Simulation summary

Compound & Symmetry & Case & Theory & Remark & Result \\
\hline
trigonal Hf2Zr3N4 & P-3m1 & (0001) biaxial strain, ε = +3% & r2SCAN & doubtful & energy relative to the unstrained cell 30.31 meV/atom \\
tetragonal Ga3NAs2 & I-4m2 & (001) biaxial strain, ε = -0.8% & PBEsol & - & energy relative to the unstrained cell 1.098 meV/atom; mean in-plane stress, positive in tension -1.197 GPa \\
orthorhombic silicon(IV) sulfide & - & (010) biaxial strain, ε = -3% & PBEsol+D3 & doubtful: it relaxed to a cell whose proportions differ from the given one's by over 8% & energy relative to the unstrained cell 8.850 meV/atom; mean in-plane stress, positive in tension -1.961 GPa \\
In3AlP3As & P3m1 & -2.25% biaxial strain in the (0001) plane & GFN1-xTB (tight binding) & - & energy relative to the unstrained cell 9.628 meV/atom; mean in-plane stress, positive in tension -2.737 GPa \\
chalcopyrite ZnSiAs2 & I-42d & -2.4% biaxial strain in the (110) plane & PBEsol & - & energy relative to the unstrained cell 12.72 meV/atom; mean in-plane stress, positive in tension -3.934 GPa \\
trigonal ZrSe2O6 & P-3m1 & +3% biaxial (0001) strain at constant perpendicular cell length & r2SCAN+D3(BJ) & doubtful & energy relative to the unstrained cell 16.91 meV/atom \\
monoclinic In5Br4I & C2/m & shear strain of +1.2% between the [001] and [010] directions & r2SCAN & - & energy relative to the unstrained cell 0.190 meV/atom; shear stress 0.135 GPa \\
trigonal SrLaPt2P2 & P-3m1 & (0001) biaxial strain, ε = -2% & PET-OMat-S (machine-learned potential) & - & energy relative to the unstrained cell 13.30 meV/atom; mean in-plane stress, positive in tension -4.868 GPa \\